{"formula": "Lu₂Os₂O₇", "sg": "Fd3̄m", "xc": "GGA-PBEsol", "remark": "doubtful", "volume [A^3/atom]": 12}
{"formula": "HgInTeI", "sg": "P3m1", "case": "+1.6% biaxial strain parallel to (0001), zero out-of-plane strain", "xc": "MGGAC", "electron effective mass m* [m_0]": 0.20}